Formula, Space group, System, Method, Remark, Result
A15 V3Ge, Pm-3n, "Li substituting for Ge, 1 in 8", HSE06, -, "near-Fermi-level density of states (DOS, window half-width ≈ 0.4 eV) 0.886 states/eV per atom"
Ti2AlC MAX phase, P63/mmc, "point defect Sn(Ti), 1 in 16", r²SCAN, -, "near-Fermi-level density of states (DOS, window half-width ≈ 0.4 eV) 0.352 states/eV per atom"
MnRu15Si8, Cm, -, r²SCAN, -, "near-Fermi-level density of states (DOS, window half-width ≈ 0.4 eV) 0.702 states/eV per atom; spin polarisation in the vicinity of the Fermi level -0.31 %; max. atomic spin moment ms 3.231 Bohr magnetons"
L12 Au3Cu, -, -, HISS, -, "near-Fermi-level density of states (DOS, window half-width ≈ 0.4 eV) 0.232 states/eV per atom"
MgTi2Pd9, P4/mmm, -, r2SCAN+SOC, -, "near-Fermi-level density of states (DOS, window half-width ≈ 0.4 eV) 0.568 states/eV per atom"
monoclinic Si7C3, Cm, "point defect Sb(Si) (site 4 of 7), 1 in 21", r²SCAN, -, "near-Fermi-level density of states (DOS, window half-width ≈ 0.4 eV) 0.115 states/eV per atom"
TaMnB4, P6/mmm, "Cu substituting for Mn, 1 in 8", HSE06, -, "near-Fermi-level density of states (DOS, window half-width ≈ 0.4 eV) 0.201 states/eV per atom; spin polarisation in the vicinity of the Fermi level -1.06 %; M_tot per cell 3.624 Bohr magnetons; max. atomic spin moment ms 3.175 Bohr magnetons"
TiTe2, P63mc, -, LDA, doubtful, "near-Fermi-level density of states (DOS, window half-width ≈ 0.4 eV) 0.546 states/eV per atom"
orthorhombic Fe4Co2PtNi9, Pmmm, "point defect Ga(Ni) (site 2 of 5), 11.1% Ga", r2SCAN+rVV10, -, "near-Fermi-level density of states (DOS, window half-width ≈ 0.4 eV) 0.581 states/eV per atom; spin polarisation in the vicinity of the Fermi level -51.51 %; M_tot per cell 21.54 Bohr magnetons; max. atomic spin moment ms 3.225 Bohr magnetons"
Ge3Si7C2, P3m1, -, r²SCAN, -, "near-Fermi-level density of states (DOS, window half-width ≈ 0.4 eV) 0.090 states/eV per atom"
Mg2Cu3Ga, P63/mmc, -, HSE06, -, "near-Fermi-level density of states (DOS, window half-width ≈ 0.4 eV) 0.227 states/eV per atom"
tetragonal NbIr, P4/mmm, -, PBEsol, -, "near-Fermi-level density of states (DOS, window half-width ≈ 0.4 eV) 0.828 states/eV per atom"
hexagonal Ti6VSb2, P-62m, "neutral vanadium on the antimony site, 27-atom cell", r2SCAN+SOC, -, "near-Fermi-level density of states (DOS, window half-width ≈ 0.4 eV) 1.013 states/eV per atom"
trigonal Zr6PdSn2, P31m, -, r²SCAN, -, "near-Fermi-level density of states (DOS, window half-width ≈ 0.4 eV) 0.891 states/eV per atom"
tetragonal MnAu5In, P4/mmm, -, HISS, -, "near-Fermi-level density of states (DOS, window half-width ≈ 0.4 eV) 0.285 states/eV per atom; spin polarisation in the vicinity of the Fermi level -4.17 %; max. atomic spin moment ms 4.670 Bohr magnetons"
TaNb2WP4, Pmm2, "neutral Nb vacancy (site 1 of 2), 32-atom cell", HSE06, "doubtful: the average over energy may be far from the value at the Fermi level itself, and can even change the other way", "near-Fermi-level density of states (DOS, window half-width ≈ 0.4 eV) 0.254 states/eV per atom"
SrRuSi3, I4mm, -, HSE06, -, "near-Fermi-level density of states (DOS, window half-width ≈ 0.4 eV) 0.406 states/eV per atom"
orthorhombic BaAu2GaAl, Cmme, "point defect Cd(Au) (4-fold site), 1 in 12", HSE06, -, "near-Fermi-level density of states (DOS, window half-width ≈ 0.4 eV) 0.455 states/eV per atom"
tetragonal MgMn2Rh3, P4/mmm, -, r²SCAN, -, "near-Fermi-level density of states (DOS, window half-width ≈ 0.4 eV) 0.800 states/eV per atom; spin polarisation in the vicinity of the Fermi level 54.94 %; max. atomic spin moment ms 3.770 Bohr magnetons"
NiAs-type AlP, -, "point defect Pd(Al), 1 in 24", r2SCAN-L, -, "near-Fermi-level density of states (DOS, window half-width ≈ 0.4 eV) 0.161 states/eV per atom"
Ca3Mg2Ga, C2/m, "Al substituting for Ga, 1 in 6", PBEsol, -, "near-Fermi-level density of states (DOS, window half-width ≈ 0.4 eV) 0.709 states/eV per atom"
monoclinic Ti6C3O2, C2/m, -, HSE06, -, "near-Fermi-level density of states (DOS, window half-width ≈ 0.4 eV) 0.275 states/eV per atom"
tetragonal FeNi14Si, P4/mmm, "point defect C(i)^0, 32-atom cell", PBEsol, -, "near-Fermi-level density of states (DOS, window half-width ≈ 0.4 eV) 1.202 states/eV per atom; spin polarisation in the vicinity of the Fermi level -34.91 %; M_tot per cell 14.88 Bohr magnetons; max. atomic spin moment ms 2.687 Bohr magnetons"
orthorhombic MnAl6, -, "point defect Li(Al) (site 1 of 3), 1 in 24", WC, -, "near-Fermi-level density of states (DOS, window half-width ≈ 0.4 eV) 0.419 states/eV per atom"